Calculated properties

PbSn2HgTe4 [Pmmm], Cu substituting for Sn, 1 in 8; PBEsol; density of states within about 0.4 eV of the Fermi energy 0.345 states/eV per atom
Mo3Al2C [P4132], Nb substituting for Mo, 1 in 12; r²SCAN (remark: doubtful: the cells may differ in a second way, such as a distortion that only some of them made, so their differences needn't come from the stated change); density of states within about 0.4 eV of the Fermi energy 0.579 states/eV per atom